DFT results

Formula; System; Functional; Remark; LDOS at EF (cation plane 1) [per eV per cation]; LDOS at EF (cation plane 2) [per eV per cation]; LDOS at EF (cation plane 3) [per eV per cation]; LDOS at EF (cation plane 4) [per eV per cation]; LDOS at EF (cation plane 5) [per eV per cation]; LDOS at EF (cation plane 6) [per eV per cation]
wurtzite GaN(0001) thin-film capacitor with its top and bottom Al(111) electrodes shorted together; 8 cation planes thick, fcc Al strained to fit the film, single domain, planes counted from the interface that the polarization points away from; r²SCAN+rVV10; "not checked against measurements; an electrode reconstructed; an interface reacted"; 0.032; 0.0020; 0.00026; 5.8e-05; 0.00014; 0.00096